Computed values

Formula, Space group, System, experiment, Theory, Remark, Result
MnPd3Zn4, P4/mmm, +2% biaxial strain in the (001) plane, -, TASK, -, average DOS within approximately ±0.2 eV of the Fermi level 0.341 states/eV per atom; spin polarization P close to the Fermi level -14.99 %; maximum atom-resolved spin moment 4.035 Bohr magnetons
Gd6TaO12, R-3, -, -, PBEsol, -, average DOS within approximately ±0.4 eV of the Fermi level 0.260 states/eV per atom; spin polarization P close to the Fermi level 94.36 %; maximum atom-resolved spin moment 6.738 Bohr magnetons
Ba2IrZnSe6, Fm-3m, -, -, PBEsol, -, average volume per atom 25 Å3/atom
La2InGa, P4/mmm, -, -, PBEsol+SOC, -, computed band-gap energy 0.0 eV
SnPt3Te8, C2/m, -, -, LDA, -, computed band-gap energy 0.0 eV
P, R-3m, +2.4% uniaxial deformation along [0001], "unstrained P (bulk phosphorene (black phosphorus)): band gap = 0.3 eV (298 K, bulk)", vdW-DF-cx, -, computed band-gap energy 2.9 eV
Co5GaAs, P4/mmm, -, -, PBEsol, doubtful: it relaxed to a cell whose proportions differ from the given one's by over 8%, average DOS within approximately ±0.2 eV of the Fermi level 1.273 states/eV per atom; spin polarization P close to the Fermi level -73.11 %; maximum atom-resolved spin moment 1.541 Bohr magnetons
Fe7Co, Pmmm, -, -, PBEsol, -, average DOS within approximately ±0.2 eV of the Fermi level 0.842 states/eV per atom; spin polarization P close to the Fermi level 30.02 %; maximum atom-resolved spin moment 2.475 Bohr magnetons; magnetocrystalline anisotropy energy (positive for an easy axis) -0.001 meV per atom; E_MCA/V (easy axis positive) -0.009 MJ/m³; orbital magnetic moment of the most magnetic element 0.046 Bohr magnetons